## CdPtSn (F-43m)
LDA results
formation energy from the elements: -0.42 eV/atom

## MgPtO3 (R3c)
B3PW91 results
V/N: 10.5 Å3/atom

## Ge2S2SeSn (Cm)
SOGGA results
V/N: 21.0 Å3/atom

## AuCu5 (P-62m), at the lattice parameters of AuZn5
r2SCAN results
mean density of states in a window of roughly ±0.2 eV centred on EF: 0.314 states/eV per atom

## HfTaV2Ge2 (P4mm)
r2SCAN results
phonon-limited in-plane resistivity ρab at 300 K: 20.08 micro-ohm cm
c-axis resistivity due to electron-phonon scattering at 300 K: 53.09 micro-ohm cm
electron-phonon coupling constant λ: 0.268
electron mean free path λ (300 K): 8.169 nm

## Cu2HgTiSSe3 (Cm)
HISS+SOC results
calculated minimum direct band gap: 1.715 eV

## InNi2Y (R-3m)
r2SCAN results
formation energy from the elements: -0.38 eV/atom

## Al3Ti2W (Cmmm)
PBEsol results
remark: without LO-TO splitting
highest phonon wavenumber at q = 0 (without LO–TO splitting): 339 cm-1

## MgPtPdSn (F-43m), on the lattice of MgPtPdAl
HSE06 results
calculated band gap Eg: 0.00 eV

## CTaTi3 (Pm-3m)
r2SCAN results
volumetric mass density: 7.460 g/cm^3
mean nearest-neighbor separation: 2.282 angstrom
unit-cell edge length a: 4.216 angstrom
average nearest-neighbor distance at the 6-coordinate C site: 2.108 angstrom

## AuLiP2 (C2/m)
r2SCAN results
electron effective mass m*: 0.21 m_0

## NTaV2 (C2/m)
HSE06 results
calculated band gap Eg: 0.00 eV

## Cu4MgTa (F-43m)
HSE06 results
calculated band gap Eg: 0.00 eV

## BaCoCu2O4 (P4/mmm)
mTASK results
mean density of states in a window of roughly ±0.2 eV centred on EF: 0.278 states/eV per atom
near-EF spin polarization: 50.68 %
max. atomic spin moment ms: 2.193 Bohr magnetons

## As5Ga4In2P (Pmm2), -1.2% strain applied along the [001] axis
LDA results
E_strained − E_unstrained: 0.764 meV atom⁻¹
σ (uniaxial, tension positive): -0.859 GPa

## AgHg2InSeS3 (Cm)
HISS+SOC results
V/N: 25.6 Å3/atom

## CrNi2S4 (I-42m)
rVV10 results
calculated band gap Eg: 0.00 eV

## TiV2Ru (F-43m), at 9 GPa
PBEsol+DMFT results
largest long-lived d-shell local moment in the paramagnetic state: 0.555 Bohr magnetons
maximum short-time (τ = 0) d-shell moment: 1.985 Bohr magnetons
quasiparticle mass enhancement factor m*/mb: 1.370

## NiSn3Sr (I4mm)
r2SCAN results
formation energy from the elements: -0.44 eV/atom

## Hf2Ru3Zr (P4/mmm), at the lattice parameters of ZrTi2Ru3
r2SCAN results
phonon-limited in-plane resistivity ρab at 300 K: 4.378 micro-ohm cm
c-axis resistivity due to electron-phonon scattering at 300 K: 5.003 micro-ohm cm
electron-phonon coupling constant λ: 0.139
electron mean free path λ (300 K): 43.36 nm

## CuGaSn (F-43m)
PBEsol results
intrinsic resistivity at 300 K: 8.8 micro-ohm cm

## A15 V3Sn (Pm-3n), +1% biaxial strain in the (001) plane, other dimensions held
CHGNet 0.3.0 (machine-learned potential) results
E_strained − E_unstrained: 3.601 meV atom⁻¹
mean biaxial stress (tension positive): 3.941 GPa

## InS3Sb (R3c)
HSE06 results
calculated band gap Eg: 1.78 eV

## Fe2GaMn (Fm-3m), at the lattice parameters of MnFe2Si
HLE17 results
mean density of states in a window of roughly ±0.2 eV centred on EF: 1.036 states/eV per atom
⟨vF⟩: 2.467 10⁵ m/s
near-EF spin polarization: -65.00 %
max. atomic spin moment ms: 2.921 Bohr magnetons